Computed values

compound  space group  system  method  remark  result
NiSi2  -  close-packed B-type step (triangular microfacet) on the (111) surface, fluorite structure, unreconstructed, terrace ending in a whole Si-Ni-Si layer, one layer high, from the vicinal (221) surface with terraces 11.0 Å wide, second lowest-energy edge termination in PBEsol at midway chemical potentials, whose least coordinated atom is Ni with 4 neighbours, with 1 fewer Si atom per period than the crystal and its terraces would have  r2SCAN+rVV10 on rescaled PBEsol geometries  this method missed its lab check  step formation energy per period (chemical potentials midway between the pure elements' limits) 780 meV; step formation energy per length (chemical potentials midway between the pure elements' limits) 205.3 meV/Å; step formation energy per period (Ni-rich, at pure Ni's chemical potential) 509 meV; step formation energy per period (Si-rich, at pure Si's chemical potential) 1052 meV
cubic RuAl  #221  step running along the [1-10] direction on the (110) facet, single-height step on vicinal (4 4 -1) with 11.9 Å wide terraces, no reconstruction, PBEsol lowest-energy edge at midpoint chemical potentials, minimum coordination number 7 at Al, 0.5 extra Al atoms per repeat unit with respect to the bulk and terraces  r2SCAN+rVV10 on rescaled PBEsol geometries  this method missed its lab check; not converged with the slab's thickness or the k-mesh  step formation energy per period (chemical potentials midway between the pure elements' limits) 213 meV; step formation energy per length (chemical potentials midway between the pure elements' limits) 50.4 meV/Å; step formation energy per period (Ru-rich, at pure Ru's chemical potential) 563 meV; step formation energy per period (Al-rich, at pure Al's chemical potential) -138 meV
cubic TiN  #225  A step, running along a close-packed direction and exposing a square microfacet, on N-terminated (111) terraces, stepped (112) surface, terraces 6.9 Å across, non-reconstructed one-layer step, edge termination of second-lowest PBEsol formation energy with chemical potentials halfway between their limits, most undercoordinated atom Ti (3 neighbors), depleted in N by 1.3 atoms per repeat length relative to bulk and terraces  DFT-PBEsol  the same calculation in r2SCAN+rVV10 missed its lab check; the unreconstructed terrace may be unstable against steps  step formation energy per period (chemical potentials midway between the pure elements' limits) -618 meV; step formation energy per length (chemical potentials midway between the pure elements' limits) -207.4 meV/Å; step formation energy per period (Ti-rich, at pure Ti's chemical potential) -3209 meV; step formation energy per period (N-rich, at pure N's chemical potential) 1974 meV
hexagonal Ru  #194  [1-210] step (for a miscut toward (10-10)) on the (10-11) surface, vicinal surface: (30-32), unreconstructed, step height: one layer, terrace width: 13.4 Å, terrace termination: short d12, edge termination: 2nd lowest PBEsol energy, min. CN: 6 (Ru)  RPBE on rescaled PBEsol geometries  the same calculation in r2SCAN+rVV10 missed its lab check; depends on the convention for the terraces' area, here their perpendicular projection  step formation energy per period 669 meV; step formation energy per length 245.1 meV/Å